Heusler MnFe2Al (Fm-3m): theory against experiment

### Lattice constant a
| source | value | notes |
|---|---|---|
| GGA-PBE | 5.669 Å | calculated |
| measured | 5.816 Å | L21, 298 K |

### Net moment
| source | value | notes |
|---|---|---|
| GGA-PBEsol | 0.506 μB/atom | calculated |
| revTPSS | 0 μB/atom | calculated |
| GGA-PBE | 0 μB/atom | calculated |
| OFR2 | 0 μB/atom | calculated |
| AM05 | 0.509 μB/atom | calculated |
| measured | 0.395 μB | saturation moment per atom, L2_1 |